Computed values

According to PBEsol on r2SCAN+rVV10 geometries, an unsupported (001) nanosheet comprising 6 cationic layers of m-ZrO$_2$ (P21/c) (2×1 cell, bare, doped with 1 Nb for Zr and 1 N for O per 54 Å² cell, dopants in the second cation layer) (remark: the same calculation in r2SCAN+rVV10 missed its lab check) has an E$_{seg}$, energy with the dopant at the segregated site minus that with it at the film center of -0.079 eV per Nb.